crystal, space group, system, method, result, expt.
V₃Al₃N₈, R3̄m, -4.5% (0001) biaxial strain, GGA-PBE, lattice constant a 5.554 Å; lattice constant c 14.65 Å; density 4.403 g/cm³; mean distance to the nearest neighbour 1.848 Å; shortest distance from N to its first shell of neighbours 1.802 Å; longest distance from N to its first shell of neighbours 2.007 Å, -
HfSrO₃, Imma, -1.5% (001) biaxial strain, GGA-PBE, lattice constant a 5.758 Å; lattice constant b 8.086 Å; lattice constant c 5.909 Å; density 7.584 g/cm³; mean distance to the nearest neighbour 2.172 Å; shortest distance from O to its first shell of neighbours 2.079 Å, unstrained HfSrO3 (perovskite): density 7.74 g/cm³ (from unit-cell volume)
312 MAX phase Ti₃C₂Ge, -, -, r²SCAN, lattice constant a 3.089 Å; lattice constant c 17.82 Å; density 5.418 g/cm³; mean distance to the nearest neighbour 2.215 Å; shortest distance from Ge to its first shell of neighbours 2.747 Å; longest distance from Ge to its first shell of neighbours 3.089 Å, "a = 3.077, c = 17.76 Å (Ti3SiC2 type), density 5.55 g/cm³"
ordered In₀.₅Ga₀.₅N, P3m1, "ε_[11̄00] = -1.2%, uniaxial", GGA-PBE, lattice constant a 3.371 Å; lattice constant c 11.15 Å; density 6.382 g/cm³; mean distance to the nearest neighbour 2.030 Å; shortest distance from Ga to its first shell of neighbours 1.946 Å; longest distance from Ga to its first shell of neighbours 2.049 Å, -
NiCo₃Si₈, Pmmm, -, GGA-PBE, lattice constant a 3.792 Å; lattice constant b 5.371 Å; lattice constant c 7.594 Å; density 4.941 g/cm³; mean distance to the nearest neighbour 2.312 Å, -
MoHfS₃Te, P3m1, +2% (0001) biaxial strain, rev-vdW-DF2, lattice constant a 3.507 Å; lattice constant c 12.41 Å; density 6.257 g/cm³; mean distance to the nearest neighbour 2.558 Å; shortest distance from Hf to its first shell of neighbours 2.550 Å; longest distance from Hf to its first shell of neighbours 2.571 Å, -
Sn₄Ir, Ccce, -1.5% (001) biaxial strain, r²SCAN, lattice constant a 6.249 Å; lattice constant b 11.49 Å; lattice constant c 6.385 Å; density 9.665 g/cm³; mean distance to the nearest neighbour 2.743 Å; shortest distance from Ir to its first shell of neighbours 2.743 Å, -
cubic BaSnO3, Pm-3m, +0.5% uniaxial strain along [111], GGA-PBEsol, lattice constant a 4.131 Å; density 7.159 g/cm³; mean distance to the nearest neighbour 2.236 Å; shortest distance from Ba to its first shell of neighbours 2.915 Å; longest distance from Ba to its first shell of neighbours 2.927 Å; mean transverse strain -0.121 %, "unstrained BaSnO3 (Pm-3m): density 7.23 g/cm³ (calculated from lattice parameter); unstrained BaSnO3 (cubic, Pm-3m): a = 4.117 Å"
ScNi2O4, P-1, -, PBE+U, lattice constant a 5.418 Å; lattice constant b 5.456 Å; lattice constant c 5.970 Å, -
Ti₂LaKO₆, Amm2, -, GGA-PBE, lattice constant a 7.860 Å; lattice constant b 5.586 Å; lattice constant c 5.605 Å; density 4.989 g/cm³; mean distance to the nearest neighbour 2.066 Å; shortest distance from K to its first shell of neighbours 2.753 Å, -
RhV₂O₅, Cmcm, -, PBE+U, lattice constant a 3.856 Å; lattice constant b 9.878 Å; lattice constant c 10.06 Å, -
Sc2Hg3Sb4, P-43m, at 1 GPa, GGA-PBEsol, lattice constant a 6.497 Å; density 7.136 g/cm³; mean distance to the nearest neighbour 2.807 Å, -
CdCa₆Sr, P4/mmm, -0.8% (001) biaxial strain, GGA-PBEsol, lattice constant a 5.570 Å; lattice constant c 9.636 Å; density 2.446 g/cm³; mean distance to the nearest neighbour 3.574 Å; shortest distance from Cd to its first shell of neighbours 3.455 Å; longest distance from Cd to its first shell of neighbours 3.455 Å, -
ordered Ti₅Ge₂.₅Si₀.₅, Amm2, +1% (100) biaxial strain, GGA-PBEsol, lattice constant a 5.118 Å; lattice constant b 13.07 Å; lattice constant c 7.564 Å; density 5.708 g/cm³; mean distance to the nearest neighbour 2.571 Å; shortest distance from Ti to its first shell of neighbours 2.547 Å, -
Al₂YLaO₆, R32, -, GGA-PBE, lattice constant a 5.362 Å; lattice constant c 13.00 Å; density 5.813 g/cm³; mean distance to the nearest neighbour 2.003 Å; shortest distance from La to its first shell of neighbours 2.407 Å; longest distance from La to its first shell of neighbours 2.407 Å, -
MnNbZr, Imma, "ε_[001] = +0.8%, uniaxial", GGA-PBE, lattice constant a 5.282 Å; lattice constant b 5.504 Å; lattice constant c 7.149 Å; density 7.640 g/cm³; mean distance to the nearest neighbour 2.719 Å; shortest distance from Nb to its first shell of neighbours 2.614 Å, -
ordered W₀.₅Mo₀.₅Te₂, -, "freestanding sheet, uniaxial ΔL/L_0 = -1.5% along the in-plane direction orthogonal to a shortest lattice vector", GGA-PBEsol, lattice constant a 3.505 Å; lattice constant b 5.961 Å; mean distance to the nearest neighbour 2.698 Å; height between the outermost atoms 3.631 Å; shortest distance from W to its first shell of neighbours 2.699 Å; longest distance from W to its first shell of neighbours 2.711 Å, -
NbP, I4₁md, -, GGA-PBEsol, lattice constant a 3.317 Å; lattice constant c 11.30 Å; density 6.616 g/cm³; mean distance to the nearest neighbour 2.518 Å; shortest distance from P to its first shell of neighbours 2.518 Å; longest distance from P to its first shell of neighbours 2.524 Å, "a = 3.334, c = 11.378 Å (β, NbAs type), density 6.48 g/cm³ (β)"
Hf3ZrN4, Cmmm, +1.5% biaxial strain in the (001) plane, GGA-PBEsol, lattice constant a 6.470 Å; lattice constant b 9.151 Å; lattice constant c 3.153 Å; density 12.15 g/cm³; mean distance to the nearest neighbour 2.249 Å; shortest distance from N to its first shell of neighbours 2.225 Å, -
LiAgF2, Pmn21, -, GGA-PBE, lattice constant a 3.133 Å; lattice constant b 6.800 Å; lattice constant c 5.081 Å; density 4.688 g/cm³; mean distance to the nearest neighbour 1.985 Å, -
ScGe₂TaO₆, Fm3̄m, -, GGA-PBE, lattice constant a 8.046 Å; density 5.957 g/cm³; mean distance to the nearest neighbour 2.154 Å; shortest distance from Ta to its first shell of neighbours 1.971 Å; longest distance from Ta to its first shell of neighbours 1.971 Å, -
NbSSe, -, sheet, GGA-PBEsol, lattice constant a 3.362 Å; mean distance to the nearest neighbour 2.499 Å; height between the outermost atoms 3.219 Å, -
Cu₂NiCo, Pmmm, -, GGA-PBEsol, lattice constant a 2.451 Å; lattice constant b 3.599 Å; lattice constant c 4.927 Å; density 9.349 g/cm³; mean distance to the nearest neighbour 2.451 Å, -
rock-salt LaSe, Fm3̄m, -, GGA-PBEsol, lattice constant a 6.020 Å; density 6.632 g/cm³; mean distance to the nearest neighbour 3.010 Å, a = 6.066 Å (NaCl type)